Within r2SCAN shifted to the HSE06 gap+SOC, orthorhombic B2 Pb1 S4 (space group Cccm, No. 66) is found to have a calculated energy difference ΔE (absorption onset minus band gap) of 0.38 eV, a photon energy hν at the 10 per micron onset of direct absorption of 3.03 eV, a direct contribution to the absorption coefficient at 589 nm of 0.00 per μm and an ideal solar cell efficiency for a 0.5 μm thick absorber with direct absorption only of 7.1 %.
Within r2SCAN, orthorhombic Cr1 Ni1 Pt2 (space group Pmmm, No. 47) is found to have an absolute value of the spin moment μ_S at the Cr site (SOC included) of 2.92 Bohr magnetons and an absolute value of the spin moment μ_S at the Ni site (SOC included) of 0.79 Bohr magnetons.
Within r2SCAN, tetragonal Cu2 Ge2 Zr1 (space group I4/mmm, No. 139) is found to have a real permittivity ε′ at 633 nm of -1.8 and an ε_2 at 633 nm of 21.
La2AgZn3Al4 (space group P-4m2) was studied in r2SCAN (remark: metallic, and in good metals electrons carry most of the heat), where its Wiedemann–Franz estimate of κ_e at T = 300 K equals 40 W/m·K, its ratio of bulk modulus to shear modulus equals 1.62, its P-wave velocity V_P equals 5.04 km s⁻¹, its shear wave velocity equals 2.93 km s⁻¹, its v_m equals 3.25 km s⁻¹, its Debye temperature T_D equals 355 K and its minimum lattice thermal conductivity equals 0.82 W/m·K.
Within r2SCAN+rVV10, monoclinic C4H8Br2CdN8 (space group P21/c, No. 14) is found to have a heat of formation of -0.27 eV per atom.
Within r2SCAN+U, Fe3(PO4)2(OH)2 (space group P21/c) is found to have a zz component of the H electric-field-gradient tensor in its principal axis system of 3.52 ×10²¹ V/m², an asymmetry parameter of the electric field gradient at H of 0.07, an absolute value of the nuclear quadrupole coupling constant of hydrogen of 0.243 MHz, a highest NQR transition frequency for H of 0.187 MHz, a zz component of the P electric-field-gradient tensor in its principal axis system of 1.21 ×10²¹ V/m² and an asymmetry parameter of the electric field gradient at P of 0.47.
TaRhIrPd (space group Pmmm) was studied in r2SCAN, where its average volume per atom equals 14.8 Å³/atom.
orthorhombic Ag1 Al3 Sc2 (space group Fmmm, No. 69) was studied in r2SCAN, where its elastic modulus c44 equals 70.7 GPa, its elastic modulus c55 equals 63.7 GPa and its elastic modulus c66 equals 66.9 GPa.
Within r2SCAN+rVV10, rhombohedral Ce1 Cl6 Na2 (space group R-3, No. 148) is found to have a DOS effective mass m_d* of the conduction band of 45 m₀, a 300 K effective density of conduction-band states N_C of 7.5e+21 per cm³, a ΔE to next CB of 0.17 eV, an effective hole mass of 5.7 m₀, a valence band DOS mass of 14 m₀ and a 300 K effective density of valence-band states N_V of 1.3e+21 per cm³.
Within r2SCAN+U, triclinic sodium ferrate(IV) (Na4FeO4) (space group P-1, No. 2) is found to have a Fe 3d PDOS per atom integrated over occupied states of 5.8, a mean energy of the filled iron 3d states measured from the valence band edge of -4.89 eV, an O 2p PDOS per atom integrated over occupied states of 5.2 and a mean energy of the filled oxygen 2p states measured from the valence band edge of -2.11 eV.
SrRh6Sn3Sb (space group P-6m2) was studied in r2SCAN, where its hyperbolic window width equals 0.00 eV and its average interband ε₂ between 800 and 2500 nm equals 34.
Within r2SCAN, orthorhombic Ca3 La3 Ni4 (space group Amm2, No. 38) is found to have a ratio of absorption cross-section to particle volume for a small sphere suspended in water at wavelengths of 400 to 700 nm of 19 μm²/μm³ and a ratio of absorption cross-section to particle volume for a small sphere suspended in water at wavelengths of 700 to 1350 nm of 5.3 μm²/μm³.
Within r2SCAN, tetragonal Ba2 Ge4 Pd1 Pt3 (space group P-4m2, No. 115) is found to have a bare intraband plasma frequency ħω_p of 4.18 eV, an unscreened plasma energy (minimum over polarisation directions) of 2.65 eV, a lowest bulk plasmon energy of 12.55 eV, a plasmonic quality factor −ε_1/ε_2 at 633 nm of 0.84, an α_s (opaque sample) of 39 % and a visible light transmission (VLT) through a 10 nm film of 41 %.
hexagonal Ce1 Tl1 Zn1 (space group P63/mmc, No. 194) was studied in r2SCAN, where its D_calc equals 9.02 g/cc.
Within r2SCAN+U, β-ferrous sulfate is found to have a zz component of the Fe electric-field-gradient tensor in its principal axis system of 15.5 ×10²¹ V/m², an asymmetry parameter of the electric field gradient at Fe of 0.35, a zz component of the S electric-field-gradient tensor in its principal axis system of -0.81 ×10²¹ V/m², an asymmetry parameter of the electric field gradient at S of 0.11, an absolute value of the nuclear quadrupole coupling constant of sulfur of 1.36 MHz and a highest NQR transition frequency for S of 0.684 MHz.
CaZn4Ge3 (space group P4/mmm) was studied in r2SCAN, where its bare intraband plasma frequency ħω_p equals 3.20 eV, its unscreened plasma energy (minimum over polarisation directions) equals 2.90 eV, its lowest bulk plasmon energy equals 14.22 eV, its α_s (opaque sample) equals 45 %, its visible light transmission (VLT) through a 10 nm film equals 17 % and its hyperbolic window width equals 0.00 eV.
Within r2SCAN, triclinic Cu1 Ge4 O12 Y2 (space group P-1, No. 2) is found to have an elastic modulus c11 of 133 GPa, an elastic modulus c12 of 75.1 GPa, an elastic modulus c13 of 85.0 GPa, an elastic modulus c22 of 174 GPa, an elastic modulus c23 of 84.4 GPa and an elastic modulus c33 of 196 GPa.
Within r2SCAN, orthorhombic Cu2 La1 Pd10 (space group Fmmm, No. 69) is found to have a mean Bader atomic volume of lanthanum of 19.8 Å3, a mean Bader atomic volume of palladium of 16.4 Å3 and a mean Bader atomic volume of copper of 11.5 Å3.
monoclinic Bi1 O3 Y3 (space group C2/m, No. 12) was studied in r2SCAN, where its elastic modulus c46 equals 1.8 GPa.
orthorhombic Ag2 Au3 In1 (space group Cmmm, No. 65) was studied in r2SCAN, where its mean Bader atomic volume of silver equals 16.2 Å3, its mean Bader atomic volume of gold equals 20.1 Å3 and its mean Bader atomic volume of indium equals 16.1 Å3.
Within r2SCAN+rVV10 shifted to the HSE06 gap, C2H10CeCl3O3 (space group P-1) is found to have a refractive index at 44° from [001] at a wavelength of 589 nm of 1.54, a principal refractive index at 589 nm (40° from a) of 1.57 and an index of refraction at 30° to the b-axis for a wavelength of 589 nm of 1.60.
orthorhombic Mn1 V2 (space group Cmcm, No. 63) was studied in r2SCAN, where its zz component of the Mn electric-field-gradient tensor in its principal axis system equals 1.20 ×10²¹ V/m², its asymmetry parameter of the electric field gradient at Mn equals 0.31, its absolute value of the nuclear quadrupole coupling constant of manganese equals 9.57 MHz and its highest NQR transition frequency for Mn equals 2.82 MHz.
Within r2SCAN, monoclinic Fe2 Sb1 Se3 (space group Pm, No. 6) is found to have an elastic modulus c46 of 4.3 GPa.
Within r2SCAN, monoclinic Cu1 La8 Si2 (space group C2/m, No. 12) is found to have a Fermi-level DOS projected onto La 5d orbitals (per eV per La atom) of 0.96, a Fermi-level DOS projected onto La 4f orbitals (per eV per La atom) of 0.12, a Fermi-level DOS projected onto Cu 3d orbitals (per eV per Cu atom) of 0.12 and a Fermi-level DOS projected onto Si 3p orbitals (per eV per Si atom) of 0.20.
rhombohedral Hf4 Se8 Sr1 (space group R-3m, No. 166) was studied in r2SCAN+rVV10, where its heat of formation equals -1.64 eV per atom.
Within r2SCAN, monoclinic Cu1 Mn1 S3 Tl1 (space group P21/m, No. 11) is found to have a ρλ figure of merit along the worst transport axis of 139 ×10⁻¹⁶ Ω m² and a transport spin polarization of 70 %.
rhombohedral Co1 Fe6 Ni1 (space group R-3m, No. 166) was studied in r2SCAN, where its first-neighbor distance r(Fe–Co) equals 2.45 Å, its nearest-neighbour spacing d(Fe–Fe) equals 2.45 Å and its first-neighbor distance r(Fe–Ni) equals 2.47 Å.
tetragonal Ba1 Sr5 Zn4 (space group P4/mmm, No. 123) was studied in r2SCAN, where its heat of formation equals -0.12 eV per atom.
tetragonal In2 P4 Sn1 Zn1 (space group I-42m, No. 121) was studied in r2SCAN, where its calculated minimum direct band gap with spin-orbit coupling equals 1.05 eV.
cubic lead manganese tungstate (Pb2MnWO6) (space group Fm-3m, No. 225) was studied in r2SCAN+U, where its zz component of the Pb electric-field-gradient tensor in its principal axis system equals 0.00 ×10²¹ V/m², its zz component of the Mn electric-field-gradient tensor in its principal axis system equals -0.008 ×10²¹ V/m², its asymmetry parameter of the electric field gradient at Mn equals 0.00, its absolute value of the nuclear quadrupole coupling constant of manganese equals 0.067 MHz, its highest NQR transition frequency for Mn equals 0.020 MHz and its zz component of the W electric-field-gradient tensor in its principal axis system equals -0.037 ×10²¹ V/m².
Within r2SCAN, Cs3AgF7 (space group P4/mbm) is found to have a DOS(E_F) of 0.49 per eV per atom.
Within r2SCAN+U, monoclinic Co2 F8 Sr1 Zn1 (space group P2/m, No. 10) is found to have an average volume per atom of 13.2 Å³/atom.